Simulation summary

polar o-HfO2 with 3.12% of the cations replaced by Mg and 1.56% of the O sites left vacant as compensation (biaxially strained (-2%) (111) film, single Hf31MgO63 SQS, coherent polarization reversal through the tetragonal structure) was studied in r²SCAN+rVV10, where its mean travel of the anions relative to the cations equals 0.558 Å and its effective charge of an anion over its travel equals -1.95 e. Within r²SCAN+rVV10, polar orthorhombic (Pca21) ZrO2 with Ce on 6.25% of the cation sites ((001) film at -3% biaxial strain, one quasi-random Zr30Ce2O64 cell, uniform polarization reversal with oxygen crossing the cation planes, through Pbcm) is found to have a mean travel of the anions relative to the cations of 0.702 Å and an effective charge of an anion over its travel of -1.94 e. polar o-Hf0.5Zr0.5O2 with 6.25% of the cations replaced by Ca and 3.12% of the O sites left vacant as compensation (fully relaxed at zero stress, one Hf15Zr15Ca2O62 special quasirandom structure, uniform switching path that exchanges the polar and spacer layers) was studied in r²SCAN+rVV10, where its mean travel of the anions relative to the cations equals 0.490 Å and its effective charge of an anion over its travel equals -1.97 e. Within r²SCAN+rVV10, polar orthorhombic (Pca21) HfO2 with Sn on 12.5% of the cation sites (stress-free, one quasi-random Hf28Sn4O64 cell, uniform polarization reversal with oxygen crossing the cation planes, through Pbcm) is found to have a mean travel of the anions relative to the cations of 0.715 Å and an effective charge of an anion over its travel of -2.06 e. Within r²SCAN+rVV10, polar orthorhombic HfO2 (space group Pca2_1) with 3.12% of the cations replaced by Sc and 3.12% by Ta (unstressed, one Hf30ScTaO64 SQS, uniform polarization inversion, SA-type oxygen displacement across the cation planes, Pbcm structure on the path) is found to have a mean travel of the anions relative to the cations of 0.688 Å and an effective charge of an anion over its travel of -2.04 e. Within r²SCAN+rVV10, Si-doped polar orthorhombic (Pca2_1) Hf0.5Zr0.5O2 with Si on 3.12% of the cation sites and uncompensated vacancies on 1.56% of the O sites (unstressed, one Zr16Hf15SiO63 SQS, uniform polarization inversion, SA-type oxygen displacement across the cation planes, Pbcm structure on the path) is found to have a mean travel of the anions relative to the cations of 0.718 Å and an effective charge of an anion over its travel of -2.07 e. Within r²SCAN+rVV10, gadolinium- and gallium-doped Pca2_1 ZrO2 with the two dopants on 3.12% and 3.12% of the cation sites respectively and 1.56% of the O sites vacant for charge compensation (zero pressure, single Zr30GdGaO63 SQS realization, uniform (no nucleation or domain walls) switching through the tetragonal phase) is found to have a mean travel of the anions relative to the cations of 0.452 Å and an effective charge of an anion over its travel of -1.99 e. Within r²SCAN+rVV10, Ge-doped polar orthorhombic (Pca2_1) ZrO2 with Ge on 3.12% of the cation sites and uncompensated vacancies on 3.12% of the O sites (zero pressure, single Zr31GeO62 SQS realization, uniform (no nucleation or domain walls) switching through the tetragonal phase) is found to have a mean travel of the anions relative to the cations of 0.509 Å and an effective charge of an anion over its travel of -2.03 e. Within r²SCAN+rVV10, polar o-ZrO2 with 12.5% of the cations replaced by Bi and 3.12% of the O sites left vacant as compensation (unstressed, one Zr28Bi4O62 SQS, uniform polarization inversion, SA-type oxygen displacement across the cation planes, Pbcm structure on the path) is found to have a mean travel of the anions relative to the cations of 0.769 Å and an effective charge of an anion over its travel of -2.07 e. polar orthorhombic ZrO2 (space group Pca2₁) ((001) orientation, -1% biaxial strain, uniform P reversal, +P → tetragonal → -P) was studied in r²SCAN+rVV10, where its mean travel of the anions relative to the cations equals 0.594 Å and its effective charge of an anion over its travel equals -2.01 e. polar o-HfO2 with 3.12% of the cations replaced by Sr and 1.56% of the O sites left vacant as compensation ((111) film, -3% biaxial strain, Hf31SrO63 SQS cell, homogeneous polarization switching via Pbcm with O crossing the cation planes) was studied in r²SCAN+rVV10, where its mean travel of the anions relative to the cations equals 0.630 Å and its effective charge of an anion over its travel equals -2.03 e. (Li, Zr)-codoped w-GaN with Li on 2.08% and Zr on 4.17% of cation sites (fully relaxed, one Ga45Zr2LiN48 SQS, uniform switching through the layered hexagonal (P6_3/mmc) structure) was studied in r²SCAN+rVV10, where its mean travel of the anions relative to the cations equals 1.266 Å and its effective charge of an anion over its travel equals -2.97 e.